Simulation summary

- o-HfO2 (Pca21), lanthanum–silicon defect pair (La_Hf–Si_Hf), charge 0, spin 1/2, about C1 symmetry, nucleus: Hf with 7 O at 2.05 to 2.23 Å, 2.23 Å from the atom with the most spin: DFT-HSE06 (remark: a lower, rearranged state exists; the electron may be partly the host's own; the isotropic part lacks core polarization) isotropic ¹⁷⁷Hf hyperfine coupling a -17.6 MHz, axial ¹⁷⁷Hf hyperfine coupling b (A∥ = a + 2b) -0.61 MHz
- ordered Hf0.5Zr0.5O2 (Pc), sulfur-on-oxygen substitution (S_O), polar orthorhombic phase, Hf and Zr in alternate (001) planes, charge -1, spin 1/2, on the O site with 1 Hf and 2 Zr at a mean 2.11 Å, about C1 symmetry, nucleus: Hf with 7 O at 2.06 to 2.24 Å, 3.29 Å from the atom with the most spin: DFT-HSE06 (remark: hardly checked against measurements for such a metal; the isotropic part lacks core polarization) isotropic ¹⁷⁷Hf hyperfine coupling a 15.9 MHz, axial ¹⁷⁷Hf hyperfine coupling b (A∥ = a + 2b) -0.83 MHz